Calculated properties

Compound	Case	Functional	Shortest Ga-C distance [Å]	Ga-P distance [Å]
gaseous GaMe2(PH3)⁻	singlet, in loosely held pieces, anion of: dimethyl(phosphine)gallium	ωB97X-D3(BJ)	2.087	4.579